{"formula": "isolated slab with 6 metal-atom layers built from bulk P21/c Hf₀.₅Zr₀.₅O₂ in the (100) orientation", "case": "Hf and Zr in alternate planes, at -3% biaxial strain, bare", "xc": "HSE06 on r2SCAN+rVV10 geometries", "remark": "not checked against measurements; the k-mesh can miss a band edge", "ionisation energy (mean of both faces) [eV]": 8.28, "electron affinity (mean of both faces) [eV]": 2.87, "theoretical band gap (counting any surface states) [eV]": 5.41}